1. reaction Ru(chd)(CO)3* → Ru(CO)3* + chd* on Ru(0001) precovered with 3.8 NH per nm², 1.59 nm² cell, chd: 1,3-cyclohexadiene: optB88-vdW//rev-vdW-DF2 (remark: the same calculation in rev-vdW-DF2 missed its lab check on clean surfaces' barriers; the barrier may be too high, as the path starts above the reactants' lowest state; only an estimate, as no saddle converged) activation energy (Ea) relative to the adsorbed reactant state 2.24 eV, Ea,app (from the gas-phase reactant) -0.76 eV